First-principles data

Calculations on La4TaAs2Te (space group P2/m, monoclinic) with HSE06 yield a Hill-averaged Poisson ratio of 0.314, a longitudinal acoustic velocity (polycrystalline average) of 3.627 km s⁻¹, a transverse acoustic velocity v_T in polycrystalline form of 1.889 km s⁻¹ and a Debye temperature from elastic wave velocities of 201.2 K. Calculations on CsTe (space group P-62m, hexagonal) (pressure: 0.5 GPa) with HSE12 yield a calculated band gap E_g of 1.60 eV. With rSCAN, we obtain for NbNO5 (space group P4/nmm, tetragonal) a calculated band gap E_g of 2.67 eV. With r2SCAN+rVV10, we obtain for Sc2Pd2Ge3 (space group Cmcm, orthorhombic) (remark: doubtful: it includes the strain energy of another functional's geometry) a ΔE_f of -0.80 eV per atom. Calculations on La3Cu (space group Imm2, orthorhombic) with r²SCAN yield a theoretical density of 6.588 g cm⁻³, a mean nearest-neighbor separation of 3.051 Å, a cell length a of 3.681 Å, a lattice parameter b of 11.37 Å, a lattice constant c of 5.783 Å and a shortest interatomic distance involving Cu of 3.042 Å. Calculations on SrScAg2Ga2 (space group P-3m1, trigonal) (+0.75% [0001] uniaxial strain) with optB86b-vdW yield a density of states within about 0.2 eV of the Fermi energy of 0.536 states/eV per atom, a strain-induced change in total energy of 0.208 meV/atom and a uniaxial stress σ (positive in tension) of 0.604 GPa. With PBEsol, we obtain for ordered Mg0.5Cd0.5Te (space group Cm, monoclinic) a calculated minimum vertical band gap of 1.396 eV. Calculations on MnPd2Co3 (space group C2/m) with HISS yield a density of states within about 0.2 eV of the Fermi energy of 0.216 states/eV per atom, a spin polarisation near the Fermi level of -4.65 % and a maximum local spin moment of 4.397 μB. Calculations on Ag3Au5Al6 (space group Amm2) (at 2.5 GPa) with PBEsol (remark: doubtful) yield a density of states within about 0.4 eV of the Fermi energy of 0.200 states/eV per atom. With WC, we obtain for Li3MgRu4Zn4 (space group Cm) (remark: doubtful: it includes the strain energy of another functional's geometry) a ΔE_f of 0.06 eV per atom. With r²SCAN, we obtain for MnCo7 (space group P-6m2, hexagonal) a calculated band gap E_g of 0.00 eV. Calculations on BiSbOS2 (space group Cmc2_1, orthorhombic) with WC yield a calculated band gap E_g of 0.78 eV. With PBEsol, we obtain for ordered HgS0.5Se0.25Te0.25 (space group P-4m2, tetragonal) a ΔE_f of -0.19 eV per atom. Calculations on AgNaZn3O4 (space group Cm, monoclinic) with LDA (remark: doubtful: it includes the strain energy of another functional's geometry) yield a ΔE_f of -1.46 eV per atom. With r²SCAN, we obtain for HfTaO4 (space group P4/nmm, tetragonal) (pressure: 10 GPa) a ΔV/V_0 of -3.163 %. Calculations on Te (space group Pm-3m, cubic) with GW (G₀W₀@PBEsol) yield a density of states within about 0.2 eV of the Fermi energy of 0.548 states/eV per atom and an average v_F of 16.02 10⁵ m/s. With PBEsol, we obtain for Ag3TaSeTe3 (space group R3m, rhombohedral) (remark: without LO-TO splitting) a highest-frequency Γ mode without LO–TO splitting of 295 cm⁻¹. Calculations on Pt2NiSi2 (space group P3m1) with PBEsol+DMFT yield a max. long-lived d moment (PM state) of 0.216 μB, a maximum short-time (τ = 0) d-shell moment of 1.039 μB and a mass enhancement m*/m of 1.394. Calculations on Nb2WVO8 (space group Cmmm, orthorhombic) with PBEsol+SOC (remark: not the ground state) yield a net magnetization of 0.19 Bohr magnetons per atom. With MEAM (force field), we obtain for Mn4Co3Ni (space group P4/mmm, tetragonal) (remark: without LO-TO splitting) a highest-frequency Γ mode without LO–TO splitting of 283 cm⁻¹. Calculations on ordered In0.2Al0.8P0.8Sb0.2 (space group R3m, rhombohedral) (+1% biaxial strain parallel to (0001)) with PBEsol (remark: doubtful: the gap is so narrow that the bands may be inverted) yield a m_e* of 0.36 m0. With PET-OMat-S+D3(BJ) (machine-learned potential), we obtain for CCl2Se4 (space group Pna2_1, orthorhombic) (remark: without LO-TO splitting) a highest-frequency Γ mode without LO–TO splitting of 897 cm⁻¹. With HSE06, we obtain for Ga2Si2O7 (space group C2/m, monoclinic) a calculated band gap E_g of 5.69 eV. With r²SCAN, we obtain for Ir7Ge3Si (space group P-6m2) (on the lattice of Pt7Ge3Si) a calculated band gap E_g of 0.00 eV.